We ran PBEsol on Ta substituting for Nb in Nb2In (space group I4/mmm) (1 in 18) and found that its mean density of states in a window of roughly ±0.4 eV centred on E_F is 0.884 states/eV per atom.
We ran HSE06 on As replacing N (next to 3 Hf and 3 Sc) in Sc5Hf3N8 (space group R-3m) (1 in 16) and found that its mean density of states in a window of roughly ±0.4 eV centred on E_F is 0.180 states/eV per atom.
When WO2 (space group P21/c) is calculated with TM, the mean density of states in a window of roughly ±0.4 eV centred on E_F is 0.190 states/eV per atom.
We ran r²SCAN on neutral interstitial H in Zn7Al (space group C2/m) (32-atom cell) (remark: doubtful) and found that its mean density of states in a window of roughly ±0.4 eV centred on E_F is 0.296 states/eV per atom.